Simulation summary

| compound | case | functional | remark | site-averaged absolute QCC (C_Q) of In-115, mean across 8 quenched structures [MHz] | mean absolute C_Q(¹¹⁵In), min. of 8 quenched samples [MHz] | highest per-sample mean magnitude of the ¹¹⁵In nuclear quadrupole coupling constant C_Q across 8 quenched samples [MHz] | 1σ spread in mean magnitude of C_Q for ¹¹⁵In between 8 independently quenched samples [MHz] |
|---|---|---|---|---|---|---|---|
| amorphous InGaO_x (In/Ga = 1/2) | pristine | r2SCAN | such values missed their lab check, which had only other elements; a learned potential made the glass | 220 | 205 | 240 | 12 |